Calculated properties

HSE06 run on FeCd2Ag (P4/mmm), +1% biaxial strain in the (001) plane (remark: doubtful) finished: lowest optical phonon at the zone centre (negative if imaginary) = 76.29 cm⁻¹
HSE06 run on Cs₂RbMg₃H₉ (R3̄m), -1% uniaxial deformation along [112̄0] (remark: without LO-TO splitting) finished: top optical phonon = 1262 cm-1
LDA run on IrCu (Pm3̄m) finished: elastic constant C44 = 161.9 GPa, Poisson's ratio (Hill average) = 0.399
PBEsol run on LiZrPtIn (F4̄3m) finished: lowest optical phonon at the zone centre (negative if imaginary) = 148.2 cm⁻¹, mean electronic relative permittivity = 18.05, long-wavelength refractive index (mean over directions) = 4.248, birefringence (extraordinary less ordinary index) = 0.000
r²SCAN run on CaCu₂As₂ (P3̄m1) finished: volume = 19.1 Å³/atom
HSE06 run on Sc₂In₂AlN₅ (R3̄m), under an applied pressure of 3 GPa finished: calculated smallest direct gap = 3.084 eV
rev-vdW-DF2 run on TiCoSi (P-62m), -1.2% uniaxial strain along [11-20] finished: density of states within about 0.2 eV of the Fermi level = 0.677 states/eV per atom
B3LYP run on BaSi₆N₈O (Imm2), -3.6% (001) biaxial strain finished: calculated smallest direct gap = 6.339 eV
RPA@r2SCAN run on Ca2CdTeO6 (R3) finished: energy of formation = -2.18 eV/atom
r²SCAN run on PtGeS (Pca21) (remark: without LO-TO splitting) finished: top optical phonon = 363 cm-1
PBEsol run on Nb2CrCu (Fm-3m) finished: density of states within about 0.2 eV of the Fermi level = 0.863 states/eV per atom, shear modulus (Hill average) = 39.32 GPa, Young's modulus (Hill average) = 110.8 GPa, elastic constant C11 = 245.3 GPa, elastic constant C12 = 182.5 GPa, elastic constant C44 = 45.70 GPa
PBEsol run on HgZn₂CdSSe₃ (Cm), -0.75% (001) biaxial strain finished: volume = 24.2 Å³/atom
LDA run on LaCoAl₆ (P4/mmm) finished: volume = 17.9 Å³/atom
HSE06 run on Zr₂CSb (P6₃/mmc) finished: lowest optical phonon at the zone centre (negative if imaginary) = 82.77 cm⁻¹
HSE06 run on Ag₂ZnSiSe₂S₂ (Pc) (remark: doubtful: it includes the strain energy of another functional's geometry) finished: energy of mixing from Ag2ZnSiS4 and Ag2ZnSiSe4 in the Pmn21 structure = 1.564 meV/atom
PET-OMAD-S (machine-learned potential) run on CuAl₂Se₄ (I4̄2m) finished: elastic constant C44 = 18.23 GPa, Poisson's ratio (Hill average) = 0.339, longitudinal speed of sound in a polycrystal = 3.628 km/s, transverse speed of sound in a polycrystal = 1.792 km/s, elastic Debye temperature = 212.2 K
HSE12+SOC run on TaMn₂ (I4/mmm) finished: lowest optical phonon at the zone centre (negative if imaginary) = 187.3 cm⁻¹
LAK run on LaGaSe2 (Pmn21) finished: energy of formation = -1.51 eV/atom
HSE06 run on Nb₃Si₅As (C2), with the lattice vectors of Nb₃Ge₅As finished: calculated band gap = 0.00 eV
r²SCAN run on PbSi₇C₂Ge₆ (Imm2) finished: lowest optical phonon at the zone centre (negative if imaginary) = 33.82 cm⁻¹
HSE06 run on lead metatantalate (C2/m) finished: volume = 14.9 Å³/atom
OFR2 run on antiperovskite Sr₃SnO finished: volume = 26.7 Å³/atom
r²SCAN run on HfVSi₂C₄ (P3m1) (remark: without LO-TO splitting) finished: top optical phonon = 888 cm-1
r²SCAN run on Mn₂FeNi (Pmm2), under an applied pressure of 4 GPa finished: volume = 10.1 Å³/atom